Computed values

1. gas-phase reaction AlMe3(C2H4) → AlMe3 + C2H4: ωB97M-V//PBE0-D3(BJ) (remark: this method missed its lab check; a ligand is only loosely held) bond dissociation enthalpy at 298 K 32.4 kJ mol⁻¹, free energy change ΔG for the reaction at 298 K, 1 bar -10 kJ mol⁻¹, free energy change ΔG for the reaction at 500 K, 1 bar -37 kJ mol⁻¹, free energy change ΔG for the reaction at 700 K, 1 bar -63 kJ mol⁻¹
2. gas-phase reaction SiCl2(py) → SiCl2 + pyridine, py: pyridine: CCSD(T)//PBE0-D3(BJ) (remark: not checked against measurements) bond dissociation enthalpy at 298 K 99.5 kJ mol⁻¹
3. gas-phase reaction SnMe2F2 → SnMeF2 + Me: r2SCAN-D4//PBE0-D3(BJ) bond dissociation enthalpy at 298 K 260.0 kJ mol⁻¹
4. the gas-phase reaction GeH2(OMe2) → GeH2 + Me2O: CCSD(T)//PBE0-D3(BJ) (remark: not checked against measurements) bond dissociation enthalpy at 298 K 68.9 kJ mol⁻¹
5. the gas-phase reaction WEtF5 → WF5 + Et: ωB97M(2)//PBE0-D3(BJ) bond dissociation enthalpy at 298 K 199.5 kJ mol⁻¹
6. the gas-phase reaction AlMe2F → AlMeF + Me: ωB97M(2)//PBE0-D3(BJ) (remark: not checked against measurements) bond dissociation enthalpy at 298 K 352.5 kJ mol⁻¹
7. gas-phase reaction LaCl2I → LaCl2 + I: CCSD(T)//PBE0-D3(BJ) (remark: not checked against measurements) bond dissociation enthalpy at 298 K 373.5 kJ mol⁻¹
8. gas-phase reaction LaCp2Ph → LaCp2 + Ph: ωB97M-V//PBE0-D3(BJ) (remark: not checked against measurements) bond dissociation enthalpy at 298 K 337.0 kJ mol⁻¹, free energy change ΔG for the reaction at 298 K, 1 bar 290 kJ mol⁻¹, free energy change ΔG for the reaction at 500 K, 1 bar 255 kJ mol⁻¹, free energy change ΔG for the reaction at 700 K, 1 bar 220 kJ mol⁻¹
9. gas-phase reaction PMe2I → PMe2 + I: ωB97M-V//PBE0-D3(BJ) bond dissociation enthalpy at 298 K 221.5 kJ mol⁻¹, free energy change ΔG for the reaction at 298 K, 1 bar 182 kJ mol⁻¹, free energy change ΔG for the reaction at 500 K, 1 bar 156 kJ mol⁻¹, free energy change ΔG for the reaction at 700 K, 1 bar 130 kJ mol⁻¹
10. gas-phase reaction Si(OMe)3(OEt) → Si(OMe)3 + OEt: ωB97M-V//PBE0-D3(BJ) (remark: not checked against measurements) bond dissociation enthalpy at 298 K 521.6 kJ mol⁻¹, free energy change ΔG for the reaction at 298 K, 1 bar 462 kJ mol⁻¹, free energy change ΔG for the reaction at 500 K, 1 bar 421 kJ mol⁻¹, free energy change ΔG for the reaction at 700 K, 1 bar 379 kJ mol⁻¹
11. the gas-phase reaction AlMeCl2(py) → AlMeCl2 + pyridine, py: pyridine: PBE0-D3(BJ) (remark: this method missed its lab check) bond dissociation enthalpy at 298 K 147.7 kJ mol⁻¹, entropy of reaction at 298 K and 1 bar 166 J/(mol K)
12. gas-phase reaction GeH3(SMe) → GeH3 + SMe: r2SCAN-D4//PBE0-D3(BJ) (remark: not checked against measurements) bond dissociation enthalpy at 298 K 293.1 kJ mol⁻¹
13. gas-phase reaction SiMe2Cl2 → SiMeCl2 + Me: CCSD(T)//PBE0-D3(BJ) bond dissociation enthalpy at 298 K 389.7 kJ mol⁻¹
14. gas-phase reaction Ta(NtBu)Et3 → Ta(NtBu)Et2 + Et: PBE0-D3(BJ) bond dissociation enthalpy at 298 K 299.9 kJ mol⁻¹, entropy of reaction at 298 K and 1 bar 176 J/(mol K)
15. the gas-phase reaction MoF5(hmds) → MoF5 + hmds, hmds: bis(trimethylsilyl)amido: ωB97M-V//PBE0-D3(BJ) (remark: not checked against measurements; unsure, as CCSD(T) disagrees) bond dissociation enthalpy at 298 K 226.1 kJ mol⁻¹, free energy change ΔG for the reaction at 298 K, 1 bar 154 kJ mol⁻¹, free energy change ΔG for the reaction at 500 K, 1 bar 106 kJ mol⁻¹, free energy change ΔG for the reaction at 700 K, 1 bar 59 kJ mol⁻¹
16. gas-phase reaction SiMe3(OSiH3) → SiMe3 + OSiH3: r2SCAN-D4//PBE0-D3(BJ) (remark: not checked against measurements) bond dissociation enthalpy at 298 K 537.1 kJ mol⁻¹
17. gas-phase reaction Cr(acnac)3 → Cr(acnac)2 + acnac, acnac: 4-methylamino-3-penten-2-onato: ωB97M(2)//PBE0-D3(BJ) (remark: not checked against measurements) bond dissociation enthalpy at 298 K 331.9 kJ mol⁻¹
18. gas-phase reaction Ca(iPr-fmd)2 → Ca(iPr-fmd) + iPr-fmd, iPr-fmd: N,N'-diisopropylformamidinato: PBE0-D3(BJ) (remark: not checked against measurements) bond dissociation enthalpy at 298 K 427.8 kJ mol⁻¹, entropy of reaction at 298 K and 1 bar 204 J/(mol K)
19. gas-phase reaction BCl2(NHiPr) → BCl2 + NHiPr: CCSD(T)//PBE0-D3(BJ) (remark: not checked against measurements) bond dissociation enthalpy at 298 K 549.0 kJ mol⁻¹
20. the gas-phase reaction ZnCl(NiPr2) → ZnCl + NiPr2: ωB97M-V//PBE0-D3(BJ) (remark: not checked against measurements; unsure, as CCSD(T) disagrees) bond dissociation enthalpy at 298 K 292.9 kJ mol⁻¹, free energy change ΔG for the reaction at 298 K, 1 bar 244 kJ mol⁻¹, free energy change ΔG for the reaction at 500 K, 1 bar 209 kJ mol⁻¹, free energy change ΔG for the reaction at 700 K, 1 bar 174 kJ mol⁻¹
21. gas-phase reaction MgBr → Mg + Br: PBE0-D3(BJ) (remark: not checked against measurements) bond dissociation enthalpy at 298 K 267.0 kJ mol⁻¹, entropy of reaction at 298 K and 1 bar 79 J/(mol K)
22. the gas-phase reaction Sn(NMe2)3(OiPr) → Sn(NMe2)2(OiPr) + NMe2: CCSD(T)//PBE0-D3(BJ) (remark: not checked against measurements) bond dissociation enthalpy at 298 K 245.9 kJ mol⁻¹
23. the gas-phase reaction Hf(SiH3)(OMe)3 → Hf(OMe)3 + SiH3: r2SCAN-D4//PBE0-D3(BJ) (remark: not checked against measurements) bond dissociation enthalpy at 298 K 260.0 kJ mol⁻¹
24. gas-phase reaction Bi(NMe2)3 → Bi(NMe2)2 + NMe2: r2SCAN-D4//PBE0-D3(BJ) (remark: not checked against measurements) bond dissociation enthalpy at 298 K 167.9 kJ mol⁻¹
25. gas-phase reaction Pb(NH2)2 → Pb(NH2) + NH2: r2SCAN-D4//PBE0-D3(BJ) (remark: not checked against measurements) bond dissociation enthalpy at 298 K 243.3 kJ mol⁻¹
26. gas-phase reaction Ir(C5Me5)(C2H4)2 → Ir(C2H4)2 + C5Me5: ωB97M-V//PBE0-D3(BJ) (remark: not checked against measurements) bond dissociation enthalpy at 298 K 357.6 kJ mol⁻¹, free energy change ΔG for the reaction at 298 K, 1 bar 292 kJ mol⁻¹, free energy change ΔG for the reaction at 500 K, 1 bar 248 kJ mol⁻¹, free energy change ΔG for the reaction at 700 K, 1 bar 204 kJ mol⁻¹
27. gas-phase reaction Rh(CO)3(NO) → Rh(CO)2(NO) + CO: ωB97M-V//PBE0-D3(BJ) (remark: not checked against measurements) bond dissociation enthalpy at 298 K 80.5 kJ mol⁻¹, free energy change ΔG for the reaction at 298 K, 1 bar 32 kJ mol⁻¹, free energy change ΔG for the reaction at 500 K, 1 bar -2 kJ mol⁻¹, free energy change ΔG for the reaction at 700 K, 1 bar -35 kJ mol⁻¹
28. gas-phase reaction AsMe2(NiPr2) → AsMe2 + NiPr2: PBE0-D3(BJ) (remark: not checked against measurements) bond dissociation enthalpy at 298 K 219.7 kJ mol⁻¹, entropy of reaction at 298 K and 1 bar 199 J/(mol K)
29. gas-phase reaction B(SH)3 → B(SH)2 + SH: ωB97M-V//PBE0-D3(BJ) (remark: not checked against measurements) bond dissociation enthalpy at 298 K 426.4 kJ mol⁻¹, free energy change ΔG for the reaction at 298 K, 1 bar 378 kJ mol⁻¹, free energy change ΔG for the reaction at 500 K, 1 bar 345 kJ mol⁻¹, free energy change ΔG for the reaction at 700 K, 1 bar 313 kJ mol⁻¹
30. gas-phase reaction TeHMe → TeH + Me: ωB97M(2)//PBE0-D3(BJ) (remark: spin-orbit coupling is treated only roughly) bond dissociation enthalpy at 298 K 225.2 kJ mol⁻¹
31. gas-phase reaction GeH → Ge + H: ωB97M-V//PBE0-D3(BJ) bond dissociation enthalpy at 298 K 270.6 kJ mol⁻¹, free energy change ΔG for the reaction at 298 K, 1 bar 248 kJ mol⁻¹, free energy change ΔG for the reaction at 500 K, 1 bar 231 kJ mol⁻¹, free energy change ΔG for the reaction at 700 K, 1 bar 213 kJ mol⁻¹
32. the gas-phase reaction NbMe5 → NbMe4 + Me: CCSD(T)//PBE0-D3(BJ) (remark: not checked against measurements) bond dissociation enthalpy at 298 K 198.4 kJ mol⁻¹